First-principles data

Calculations on Si on Hf's site in HfO2 (Pca21) (charge +1, spin 1/2, about C1 symmetry, nucleus: O with 1 Si at 1.78 Å and 2 Hf at 2.48 to 2.72 Å, with the most spin) with PBEsol on HSE06 geometries (remark: the electron may be partly the host's own) yield an a_iso(¹⁷O) of -29.4 MHz, a ¹⁷O dipolar hyperfine coupling T (A∥ = a_iso + 2T) of -90.6 MHz, an electric quadrupole interaction constant eQV_zz/h of O-17 of -8.01 MHz and a site spin magnetisation (Voronoi-cell integration) of 0.590 electrons.